Computed values

TaMn2SiC2 in P63/mmc
functional: r2SCAN
volume: 11.2 Å³/atom

La2Cr2B3 in P6/mmm, No. 191
functional: r2SCAN
volume: 16.9 Å³/atom

BiSnCl5 in P-1, No. 2
functional: r2SCAN
volume: 27.6 Å³/atom

WGaSi in Pbcm, No. 57
functional: r2SCAN
volume: 15.8 Å³/atom

Ag5TiS4 in P-1, No. 2
functional: r2SCAN+rVV10
volume: 19.2 Å³/atom

Ca2Cu5O7 in P2/m
functional: r2SCAN+U+rVV10
volume: 11.8 Å³/atom

CuNi2CrO6 in R3
functional: r2SCAN+U
volume: 9.4 Å³/atom

MgTa2Mn in P4/nmm, No. 129
functional: r2SCAN
volume: 17.3 Å³/atom

TbInZrS5 in Pnma, No. 62
functional: r2SCAN
volume: 22.3 Å³/atom

Cu3MnO4 in C2/m
functional: r2SCAN+U
volume: 11.2 Å³/atom

Nb6Ga4H in Pm, No. 6
functional: r2SCAN
volume: 15.4 Å³/atom

KFeSiO4 in Cc, No. 9
functional: r2SCAN+U
volume: 15.2 Å³/atom